formula, system, theory, remark, result
hexagonal GaN (P63mc) in which Se substitutes for 2.08% of the N (dopant concentration 9.2×10²⁰ cm⁻³), "neutral dopants arranged periodically, cell fixed to the undoped r2SCAN cell", r²SCAN, the same calculation in HSE06 missed its lab check, "SOC-induced change in the optical effective mass (undoped host, rigid-band approximation, same electron concentration) 0.0 %"
"Hf-doped β-Ga2O3 (C2/m, 2.5% of Ga sites substituted, 9.5×10²⁰ cm⁻³)", "periodic array of neutral dopants, site beside 6 O, at the undoped r2SCAN lattice", r²SCAN, the same calculation in HSE06 missed its lab check, "SOC-induced change in the optical effective mass (undoped host, rigid-band approximation, same electron concentration) 0.0 %"
4H-SiC (P63mc) with As on 2.78% of the Si sites (1.3×10²¹ cm⁻³), "periodic array of neutral dopants, site beside 4 C (quasi-cubic), at the undoped r2SCAN lattice, site symmetry 3m", r²SCAN, "the same calculation in HSE06 missed its lab check; another form is close in energy, and other methods may prefer it", "SOC-induced change in the optical effective mass (undoped host, rigid-band approximation, same electron concentration) 0.0 %"
P63mc ZnO containing 1.2×10²¹ cm⁻³ of In_Zn substitutional defects (2.78% of Zn sites), "neutral dopants arranged periodically, cell fixed to the undoped r2SCAN cell", r²SCAN, the same calculation in HSE06 missed its lab check, "SOC-induced change in the optical effective mass (undoped host, rigid-band approximation, same electron concentration) 0.0 %"
diamond-structure Ge (Fd-3m) in which Ga replaces 0.781% of the atoms (N_Ga = 3.4×10²⁰ cm⁻³), "periodic array of neutral dopants, at the undoped r2SCAN lattice, conduction band edge taken at L", r²SCAN, the same calculation in HSE06 missed its lab check, "effect of spin-orbit interaction on the optical effective mass m*_opt (pure host, rigid bands, equal hole count) 18 %"
Ge (Fd-3m) with P on 1.85% of the Ge sites (8.1×10²⁰ cm⁻³), "periodic array of neutral dopants, at the undoped r2SCAN lattice, conduction band edge taken at L", r²SCAN, the same calculation in HSE06 missed its lab check, "SOC-induced change in the optical effective mass (undoped host, rigid-band approximation, same electron concentration) 0.0 %"
ZnO (P63mc) with Ti on 6.25% of the Zn sites (2.6×10²¹ cm⁻³), "periodic array of neutral dopants, at the undoped r2SCAN lattice", r²SCAN, the same calculation in HSE06 missed its lab check, "SOC-induced change in the optical effective mass (undoped host, rigid-band approximation, same electron concentration) 0.0 %"
"heavily bismuth-doped silicon (Fd-3m, 3.12% of sites substituted, 1.5×10²¹ cm⁻³)", "neutral dopants arranged periodically, cell fixed to the undoped r2SCAN cell", r²SCAN, the same calculation in HSE06 missed its lab check, "SOC-induced change in the optical effective mass (undoped host, rigid-band approximation, same electron concentration) 0.0 %"
"Al-doped 4H-SiC (P6₃mc, 0.781% of Si sites substituted, 3.8×10²⁰ cm⁻³)", "periodic array of neutral dopants, site beside 4 C (hexagonal), at the undoped r2SCAN lattice, site symmetry 3m", r²SCAN, "the same calculation in HSE06 missed its lab check; another form is close in energy, and other methods may prefer it", "effect of spin-orbit interaction on the optical effective mass m*_opt (pure host, rigid bands, equal hole count) 1 %"
InAs (F-43m) with Te on 6.25% of the As sites (1.1×10²¹ cm⁻³), "periodic array of neutral dopants, at the undoped r2SCAN+rVV10 lattice", r²SCAN, the same calculation in HSE06 missed its lab check, "SOC-induced change in the optical effective mass (undoped host, rigid-band approximation, same electron concentration) 0.0 %"
P-4m2 Si3Ge with 3.8×10²⁰ As atoms/cm³ occupying 3.12% of the Ge positions, "chemically ordered alloy, periodic neutral impurities, r2SCAN lattice of the undoped host", r²SCAN, the same calculation in HSE06 missed its lab check, "SOC-induced change in the optical effective mass (undoped host, rigid-band approximation, same electron concentration) 0.0 %"
4H-SiC (P63mc) with B on 6.25% of the Si sites (3.0×10²¹ cm⁻³), "periodic array of neutral dopants, site beside 4 C (hexagonal), at the undoped r2SCAN lattice, site symmetry 3m", r²SCAN, "the same calculation in HSE06 missed its lab check; another form is close in energy, and other methods may prefer it", "effect of spin-orbit interaction on the optical effective mass m*_opt (pure host, rigid bands, equal hole count) 0.0 %"
"S-doped InAs (F-43m, 6.25% of As sites substituted, 1.1×10²¹ cm⁻³)", "periodic doping with neutral atoms, cell held at the pristine r2SCAN+rVV10 size and shape", r²SCAN, the same calculation in HSE06 missed its lab check, "SOC-induced change in the optical effective mass (undoped host, rigid-band approximation, same electron concentration) 0.0 %"
aluminum-doped SiGe (F-43m) with a dopant concentration of 8.7×10²⁰ atoms/cm³ (3.7% of the germanium replaced), "chemically ordered alloy, periodic neutral impurities, r2SCAN lattice of the undoped host", r²SCAN, the same calculation in HSE06 missed its lab check, "effect of spin-orbit interaction on the optical effective mass m*_opt (pure host, rigid bands, equal hole count) 8 %"